Calculations on rhenium replacing aluminum at the intrinsic stacking fault on the (111) plane in Al (aluminum) (No. 225) with r2SCAN (VASP) yield a Bader charge of Re (on the site nearest the fault plane) of -4.7 e, a shortest Re-Al distance (on the site nearest the fault plane) of 2.752 Å, a displacement of Re off its site (on the site nearest the fault plane) of 0.02 Å, a Bader charge of Re (far from the fault) of -5.0 e, a shortest Re-Al distance (far from the fault) of 2.751 Å and a displacement of Re off its site (far from the fault) of 0.00 Å.